Q: What does HSE06 give for Nb incorporated on the Ti sublattice in Ti3Mg2O8 in P63mc (remark: further charges may be stable)?
A: The (0/+) charge transition level above the VBM is 3.71 eV and the (0/+) charge transition level below the CBM is 0.68 eV.

Task: estimate the r²SCAN result for F incorporated on the S sublattice adjacent to W incorporated on the Mo sublattice in 2H-MoS2.
Answer: (0/+) charge transition level above the VBM 0.41 eV and (-/0) charge transition level above the VBM 1.06 eV

Q: What does r²SCAN with HSE06 band edges give for a Ca monovacancy in novgorodovaite (Ca2(C2O4)Cl2·2H2O) (remark: further charges may be stable)?
A: The (2-/0) charge transition level above the VBM is 2.84 eV and the (2-/0) charge transition level below the CBM is 2.41 eV.

Task: estimate the HSE06 result for N incorporated on the Te sublattice in hexagonal GaTe in P63/mmc.
Answer: (-/0) charge transition level above the VBM 0.04 eV and (-/0) charge transition level below the CBM 0.86 eV